MgO5Zn4 (C2/m), -1% biaxial strain in the (001) plane by r²SCAN => volume 10 Å³/atom
O7Pb3Zr2 (I4/mmm) by r2SCAN+rVV10 => volume 15 Å³/atom
MoSeTe (P3m1) by rev-vdW-DF2 => average v_F 2.885 10⁵ m/s
NiPd2Zn (P4/mmm), on the lattice of NiCu2Zn by r²SCAN => theoretical bandgap energy 0.0 eV